formula; theory; remark; elastic constant C11 [GPa]
Janus SnSSe; PBE+D3(BJ); doubtful; 113.0